Computed values

Within RPBE ΔSCF on r2SCAN+rVV10 geometries, an F atom (bonded to Al of the surface) of adsorbed atomic F on bare Al(111) (coverage 0.91 per nm²) (remark: not checked against measurements) is found to have a core-level F 1s binding-energy shift (relative to F bonded to H in gaseous HF, after adding the adsorbate-free surface's work function) of -6.52 eV.

Within hybrid DFT (HSE06), interstitial O in a-InGaZnO$_4$ at a reduced density of 5.24 g/cm³ (at a site where it rests at charge 0 as a peroxide ion, with O bonded to Ga at 1.93 Å, In at 2.28 Å, and O bonded to Zn at 1.96 Å, In at 2.22 Å) (remark: a learned potential made the glass; not checked against measurements, and a related check on crystals missed; a single hole may be bound too weakly; one site in one model; a lower form of another sort isn't counted) is found to have a transition level below conduction band (0/-1) of 0.55 eV, a transition level below conduction band (-1/-2) of 1.20 eV, a transition level above valence band (0/-1) of 1.87 eV and a transition level above valence band (-1/-2) of 1.21 eV.